First-principles data

rhombohedral As4Ga5P (R3m, rhombohedral), (0001) plane strained biaxially by +0.5% / HSE03 / computed lowest direct band-gap energy E_dir: 1.341 eV; vs measured: unstrained GaP0.2As0.8 (alloy, F-43m): band gap 1.65 eV (300 K, direct, electroreflectance)
monoclinic AlGa4N6Sc (Cm, monoclinic), -3.6% strain along [001], no Poisson relaxation / r²SCAN / computed lowest direct band-gap energy E_dir: 3.103 eV
AsSbSeTe2, sheet / HSE03 / computed lowest direct band-gap energy E_dir: 1.088 eV
orthorhombic CdGaInO4 (Imma, orthorhombic), -2.25% equibiaxial strain in (100), other strain components zero / HSE06@PBE / computed lowest direct band-gap energy E_dir: 2.629 eV
BaTiO3 (R-3) / GGA-PBE / computed lowest direct band-gap energy E_dir: 3.550 eV; vs measured: BaTiO3 (P4mm): smallest direct gap 3.05 eV (298 K, optical absorption)
GeI4 (P-43m), on the lattice of SnI4 / HSE / computed lowest direct band-gap energy E_dir: 2.094 eV
2H-tungsten ditelluride / HSE / computed lowest direct band-gap energy E_dir: 1.492 eV
orthorhombic Ge3O8Si (Cmmm, orthorhombic) / GGA-PBE / computed lowest direct band-gap energy E_dir: 2.285 eV